Computed values

bare monoclinic HfO2(-111), surface O atom (bonded to 2 Hf, and to Ge of the adsorbate; 0.1 Å above the adsorbate-free surface's top heavy atom) beside reacted GeCl4 (split into Cl3Ge (on Hf and O) and Cl (on Hf)), coverage 0.76 per nm²
functional: r2SCAN+rVV10
remark: other products may be lower
O-Hf bond length (min): 2.18 angstrom
d$_{max}$(O–Hf): 2.26 angstrom
surface–adsorbate O–Ge bond length: 1.72 angstrom